PrGaSi (P-6m2), partner: Cu(111)
functional: r2SCAN+rVV10
work of adhesion to Cu(111) (r2SCAN+rVV10): 2.47 J/m^2

B6 Ga1 Ta2 Zr2 (P3m1)
functional: r2SCAN+rVV10
work of adhesion to Cu(111) (r2SCAN+rVV10): 4.13 J/m^2

C3 Ga3 Hf4 Lu2 (Cmcm), partner: Cu(111)
functional: r2SCAN+rVV10
work of adhesion to Cu(111) (r2SCAN+rVV10): 3.86 J/m^2
adhesion-to-cohesion ratio for contact with copper (111) at the r²SCAN-rVV10 level: 1.04

Ta4CN (C2/m)
functional: r2SCAN+rVV10
work of adhesion to Cu(111) (r2SCAN+rVV10): 3.19 J/m^2